Computed values

When bond scission in cyclo[C(CH(CH3)2)CH2CH2CH(CH3)CHCH]* that forms cyclo[C(CH(CH3)2)CH2CH2C(CH3)CHCH]* and an adatom of H on Ru(10-15) is calculated with rev-vdW-DF2 (remark: this method missed its lab check), the transition-state energy relative to the adsorbed reactant is 0.26 eV.
We ran r2SCAN+rVV10//rev-vdW-DF2 on the reaction C2H4* → CH2CH* + H* on Si-terminated C54-TiSi2(111) (remark: the same calculation in rev-vdW-DF2 missed its lab check) and found that its transition-state energy relative to the adsorbed reactant is 0.78 eV and its transition-state energy relative to the gas-phase reactant is -0.22 eV.
We ran rev-vdW-DF2 on on-surface decomposition Ni(CH3N(CH2)CH2CH2N(CH3)CH3)* → Ni* + CH3N(CH2)CH2CH2N(CH3)CH3* over Ni/Si-terminated NiSi(111) (remark: this method missed its lab check; the surface itself rearranges) and found that its transition-state energy relative to the adsorbed reactant is 0.84 eV.
When POF3* dissociation to PF2O* + F* at the (111) surface of iridium is calculated with r2SCAN+rVV10//rev-vdW-DF2 (remark: the same calculation in rev-vdW-DF2 missed its lab check), the transition-state energy relative to the adsorbed reactant is 0.38 eV and the transition-state energy relative to the gas-phase reactant is -0.26 eV.
We ran optB88-vdW//rev-vdW-DF2 on the reaction CHOH* → HCO* + H* on Al-terminated θ-CuAl2(001) (remark: the same calculation in rev-vdW-DF2 missed its lab check) and found that its transition-state energy relative to the adsorbed reactant is 0.78 eV.
We ran rev-vdW-DF2 on HCOOH* dissociation to HCOO* + H* at the (321) surface of molybdenum (remark: this method missed its lab check) and found that its transition-state energy relative to the adsorbed reactant is 0.60 eV and its transition-state energy relative to the gas-phase reactant is -1.16 eV.
We ran RPBE//rev-vdW-DF2 on Ta(NH2)Cl2* + HCl* formation from Ta(HCl)(NH2)Cl2* on the (10-11) plane of ε-TaN with a terminating N layer (remark: a reactant or product has no intact minimum) and found that its transition-state energy relative to the adsorbed reactant is 0.10 eV.
When the surface reaction CH2NH(ads) → CHNH(ads) + H(ads) on the Mo/N-terminated (001) plane of β-Mo2N is calculated with RPBE//rev-vdW-DF2, the transition-state energy relative to the adsorbed reactant is 0.42 eV and the transition-state energy relative to the gas-phase reactant is -1.07 eV.